Simulation summary

Formula; Symmetry; Theory; Formation energy from the elements [eV per atom]
CaNi5Si2; I4/mmm, #139; r2SCAN; -0.27
TaCuSi; Pnma; r2SCAN; -0.42